Computed values

* Nb₆AsP₅ in Imm2, #44: PET-OMAD-S (machine-learned potential) (remark: without LO-TO splitting) highest zone-center phonon 391 cm⁻¹
* BaLa₂ZrO₆ in P2₁/c, #14: DFT-PBEsol (remark: without LO-TO splitting) highest zone-center phonon 673 cm⁻¹
* HgZn₄S₅ in R3m, #160: SevenNet-0 (machine-learned potential) (remark: without LO-TO splitting) highest zone-center phonon 304 cm⁻¹
* NaLaNi₂O₄ in Amm2, #38: MACE-MPA-0 (machine-learned potential) (remark: without LO-TO splitting) highest zone-center phonon 561 cm⁻¹
* VSiC₂ in P3m1, #156: MACE-MPA-0 (machine-learned potential) (remark: without LO-TO splitting) highest zone-center phonon 733 cm⁻¹
* Mg₃H₂Cl₄ in I4/mmm, #139: PET-OMat-S (machine-learned potential) (remark: without LO-TO splitting) highest zone-center phonon 1612 cm⁻¹
* RhCo in Pmmn, #59: DFT (LDA) (remark: without LO-TO splitting) highest zone-center phonon 289 cm⁻¹
* GaAl4P5 in I-4: PET-OMat-S (machine-learned potential) (remark: without LO-TO splitting) highest zone-center phonon 428 cm⁻¹
* WMoGe₂Si₂ in P4mm, #99: DFT-PBE (remark: without LO-TO splitting) highest zone-center phonon 366 cm⁻¹
* W₂Se₃Te in C2/m, #12: PET-MAD-S 1.6+D3(BJ) (machine-learned potential) (remark: without LO-TO splitting) highest zone-center phonon 296 cm⁻¹
* In₄NPAs₂ in Cm, #8: DFT-PBE (remark: without LO-TO splitting) highest zone-center phonon 464 cm⁻¹
* SnGeSiN₄ in P2₁/m, #11: SevenNet-l3i5 (machine-learned potential) (remark: without LO-TO splitting) highest zone-center phonon 925 cm⁻¹